MnLaNP (space group P4/nmm), neutral phosphorus vacancy, periodic cell with 32 atoms | HSE06 | electronic DOS in a window of about ±0.4 eV centered on the Fermi energy 0.176 states/eV per atom | spin polarisation near the Fermi level 3.47 % | total spin moment m_s of the cell 17.79 μ_B | largest single-site spin moment (m_max) 2.810 μ_B
GaZnRhIr (space group F-43m), iridium-site palladium, dopant: Pd, 25% | SOGGA | electronic DOS in a window of about ±0.4 eV centered on the Fermi energy 0.238 states/eV per atom
Ta3Nb3Co4Cu2 (space group I4/mmm) | AM05 | electronic DOS in a window of about ±0.4 eV centered on the Fermi energy 1.040 states/eV per atom
Al7La2Mg (space group P-4m2), aluminum-site lead (site 2 of 5), 1 out of 28 | optB86b-vdW | electronic DOS in a window of about ±0.4 eV centered on the Fermi energy 0.485 states/eV per atom
SnCoMg2 (space group P6_3/mmc), tin-site indium, 1 out of 8 | PBEsol | electronic DOS in a window of about ±0.4 eV centered on the Fermi energy 0.679 states/eV per atom
CoCu2Ca2O2S2 (space group I4/mmm) | LDA | electronic DOS in a window of about ±0.4 eV centered on the Fermi energy 0.407 states/eV per atom | spin polarisation near the Fermi level -74.82 %
In3MoZr4 (space group P4/mmm), zirconium-site hafnium (13-fold site), 1 out of 16 | r2SCAN+SOC | electronic DOS in a window of about ±0.4 eV centered on the Fermi energy 0.602 states/eV per atom
In2Zr8TiHf (space group C2/m) | HISS | electronic DOS in a window of about ±0.4 eV centered on the Fermi energy 0.816 states/eV per atom | excess enthalpy over a mechanical mixture of Cmmm HfZr4In and Cmmm TiZr4In 2.951 meV per atom
Cu2Ir3 (space group R-3m) | BEEF-vdW | electronic DOS in a window of about ±0.4 eV centered on the Fermi energy 0.895 states/eV per atom
Sn2Ni4Sr4Si3Ge3 (space group Cm) | PBEsol | electronic DOS in a window of about ±0.4 eV centered on the Fermi energy 0.458 states/eV per atom | excess enthalpy over a mechanical mixture of Cm Sr2Ni2SnSi3 and Cm Sr2Ni2SnGe3 -0.159 meV per atom
Cu2IrMg3 (space group P-3m1), neutral copper-on-magnesium antisite (next to 5 Cu and 3 Ir), periodic cell with 48 atoms | HSE06 | electronic DOS in a window of about ±0.4 eV centered on the Fermi energy 0.255 states/eV per atom
CuNbMg14 (space group P-6m2), neutral hydrogen interstitial defect, periodic cell with 48 atoms | MS2 | electronic DOS in a window of about ±0.4 eV centered on the Fermi energy 0.456 states/eV per atom
Rh2CaBa3O9 (space group P-3m1), rhodium-site nickel, 1 out of 4 | WC | electronic DOS in a window of about ±0.4 eV centered on the Fermi energy 0.470 states/eV per atom | spin polarisation near the Fermi level -17.35 % | total spin moment m_s of the cell 6.808 μ_B | largest single-site spin moment (m_max) 1.155 μ_B
Ga2AgRh2 (space group P4/mbm), neutral gallium vacancy, periodic cell with 30 atoms | HSEsol | electronic DOS in a window of about ±0.4 eV centered on the Fermi energy 0.334 states/eV per atom
Ti2VGe2 (space group P4/mbm), neutral Ge-on-V antisite, 30-atom cell | WC | electronic DOS in a window of about ±0.4 eV centered on the Fermi energy 0.626 states/eV per atom
PdRuYSi2 (space group I-4m2) | r2SCAN | electronic DOS in a window of about ±0.4 eV centered on the Fermi energy 0.417 states/eV per atom